r2SCAN+rVV10 and r2SCAN gives SeS₂ (selenium disulfide) (C2) an elastic stiffness constant C46 of 6.6 GPa.
r2SCAN+rVV10 predicts that Ba₃Se₂S (C2/c) has an average frequency weighted by the Ba partial VDOS of 88 cm^-1, an average frequency weighted by the Se partial VDOS of 112 cm^-1 and an average frequency weighted by the S partial VDOS of 168 cm^-1.
HSE06 hybrid DFT gives Ba₆PN₂F₃ (C2/m) an ε∞ of 4.86, a RI of 2.20, an optical anisotropy Δn of 0.242, a sub-bandgap reflectance of 0.141 and an electronic dipole polarizability of 39.5 Å³ per formula unit.
r2SCAN meta-GGA predicts that Na₂Cu(NO₃)₄ (P2₁/c) has a formation energy per atom of -0.7 eV per atom.
r2SCAN meta-GGA gives Mg₃CdS₄ (P4̄3m) (remark: signs depend on the cell's orientation) a SHG tensor component d14 of 3.63 pm/V.
r2SCAN with spin–orbit coupling gives hole carriers in AgZn₂GaSe₄ (Pm) (remark: The undoped crystal's own electrons and holes change the coefficient by 10 μV/K or more up to 10¹⁹ per cm³ at 300 K, up to 10²⁰ at 600 K and up to 10²⁰ at 900 K, and the second set's often at heavier doping and lower temperature too. Those values, of which some even have their sign reversed, hang on the gap, and on giving electrons and holes the same relaxation time. r2SCAN usually makes a gap too narrow. HSE06 gives these bands a gap of 0.53 eV) a S at carrier concentration 1e+18 cm⁻³ and T = 600 K of -52 uV/K, a S at carrier concentration 1e+19 cm⁻³ and T = 600 K of 21 uV/K, a S at carrier concentration 1e+20 cm⁻³ and T = 600 K of 172 uV/K and a S at carrier concentration 1e+21 cm⁻³ and T = 600 K of 66 uV/K.
r2SCAN meta-GGA predicts that SrCaZnP₂ (Cmc2₁) has a n (E ∥ a) of 2.910, an index of refraction for b-polarized light of 2.834 and a refractive index for light polarized along the c axis of 2.888.
r2SCAN meta-GGA gives BaZrTeO6 (P-31c) a convex hull distance ΔE_hull of 12 meV atom⁻¹, an energy of cohesion of 5.54 eV per atom, a crystal density of 5.15 g/cm³ and a heat of formation with spin-orbit effects included of -2.526 eV per atom.
r2SCAN meta-GGA predicts that C5H8LiNO4 (P1) (remark: signs depend on the cell's orientation) has a SHG tensor component d22 of -1.13 pm/V, a SHG tensor component d16 of 0.90 pm/V, a SHG tensor component d12 of -0.48 pm/V, a SHG tensor component d14 of -0.41 pm/V, a SHG tensor component d31 of 0.20 pm/V and a SHG tensor component d33 of -0.17 pm/V.
HSE06 with spin–orbit coupling gives holes in SrTeO4 (Pbcn) a maximum power factor divided by relaxation time at room temperature of 17 ×10¹⁰ W/(m K² s), a maximum power factor divided by relaxation time at 600 K of 26 ×10¹⁰ W/(m K² s) and a maximum power factor divided by relaxation time at 900 K of 26 ×10¹⁰ W/(m K² s).
r2SCAN+rVV10 gives Sr₃Se₂S (P3̄m1) (evaluated at temperature T = 300 K) a wavenumber below which vibrational modes carry 50% of the heat current of 69 cm^-1 and a wavenumber below which vibrational modes carry 90% of the heat current of 118 cm^-1.
HSE06 hybrid DFT predicts that Ag₂GeTeO₆ (R3) has an ε∞ of 3.94, a RI of 1.98, an optical anisotropy Δn of 0.023, a sub-bandgap reflectance of 0.109 and an electronic dipole polarizability of 15.2 Å³ per formula unit.